First-principles data

According to HSEsol, Sr8Ca15VSb16 in Cm has a mean atomic volume of 35 Å^3/atom.
According to r2SCANh, In31BiO48 in R3 has a mean atomic volume of 13 Å^3/atom.
According to r2SCAN, HfZr in P4/mmm (no spin) has a mean atomic volume of 23 Å^3/atom.
According to HSE06, SnZn2GeAs4 in I-4 has a mean atomic volume of 24 Å^3/atom.